formula & case & theory & remark & result \\
\hline
Cl interstitial defect in amorphous InGaZnO4 & at a site where it rests at charge -1 as a chloride ion, with Cl bonded to Zn at 2.35 Å, Ga at 2.58 Å, In at 2.93 Å, In at 2.98 Å, Fermi level at the conduction band minimum, against ½Cl2 & HSE06 & a learned potential made the glass; not checked against measurements; one site in one model & formation energy (charge -1) -0.28 eV \\
Cl on O's site in amorphous In-Ga-Zn oxide (In:Ga:Zn = 1:2:1) & mean over sites, Fermi level at the conduction band minimum, against ½Cl2 and ½O2 & DD-PBE0 & a learned potential made the glass; not checked against measurements & formation energy (charge +1) 2.09 eV \\
Mo(C6H6) adsorbed on the Mo(110) surface precovered with 8.0 × 10^14 O atoms/cm² & cell cross-section 1.12 nm^2 & r²SCAN+rVV10//rev-vdW-DF2 & the same calculation in rev-vdW-DF2 missed its lab check on clean surfaces & formation energy (against Mo(s), CH4(g) and H2(g)) 6.53 eV \\
single O2 molecule in an interstitial position in amorphous 1:2 Ga-Zn oxide & at a void-edge site hosting molecular O2 (S = 1) at q = 0, neither O coordinated to a metal, E_F = E_C, O2 gas reference & HISS & a learned potential made the glass; not checked against measurements, and a related check on crystals missed; without dispersion; one site in one model & formation energy (charge 0) 1.02 eV; formation energy (charge -2) -1.10 eV \\
substitutional P on an In site near the HfO2/InP(001) interface with In-terminated InP & 3.6 Å into the InP from interface 1, the upper cation-terminated (001) face of InP against HfO2, at a site bonded to 4 P, Fermi level at the VBM of InP, against black P and tetragonal In & HISS & one site in one model; a hybrid's energy for a metal is a doubtful reference; not checked against measurements & formation energy (charge 0) 2.84 eV \\
Ti(CH3CH(CH3)OH)(CH3CH(CH3)O)(NH2) adsorbed on N/Ti-terminated TiN(100) & - & rev-vdW-DF2 & this method missed its lab check & formation energy (against Ti(s), CH4(g), H2O(g), NH3(g) and H2(g)) 0.69 eV \\
SiHCl/Mo3Si(110) (Si-terminated) & - & r²SCAN+rVV10//rev-vdW-DF2 & the same calculation in rev-vdW-DF2 missed its lab check; some starts fell apart, so it may be short-lived & formation energy (against SiH4(g), HCl(g) and H2(g)) -1.87 eV \\
CH3CH2CH2CH adsorbed on the silicon-terminated (021) face of the C49 polymorph of TiSi2 (a axis shortest, b axis longest) & - & RPBE//rev-vdW-DF2 & the same calculation in rev-vdW-DF2 missed its lab check & formation energy (against CH4(g) and H2(g)) 3.60 eV \\
interstitial H near the interface of SiO2 on the polar faces of 4H-SiC & 4.6 Å into the 4H-SiC from interface 1, the Si face, (0001), of 4H-SiC against SiO2, bonded to 1 C + 1 Si at charge +1, bonded to 3 Si at charge -1, Fermi level at the VBM of 4H-SiC, against H2 molecules & HSE06 & one site in one model; not checked against measurements & formation energy (charge +1) 0.54 eV; formation energy (charge 0) 2.85 eV \\
Ru(dmbd) adsorbed on Ru(10-11) & dmbd: 2,3-dimethylbutadiene & rev-vdW-DF2 & this method missed its lab check & formation energy (against Ru(s), CH4(g) and H2(g)) 4.10 eV \\
N(ads) on Rh(111) with an existing NH coverage of 6.0 nm⁻² & cell cross-section 1.01 nm^2 & RPBE//rev-vdW-DF2 & the same calculation in rev-vdW-DF2 missed its lab check on clean surfaces; the layer rearranges into a higher form than its reference, and a lower one may exist & formation energy (against NH3(g) and H2(g)) 1.35 eV; change in adsorption energy from the clean surface (positive if weaker) 0.58 eV \\
AlO/RuAl(100) (Al-terminated) & - & rev-vdW-DF2 & this method missed its lab check & formation energy (against Al(s), H2O(g) and H2(g)) -1.19 eV \\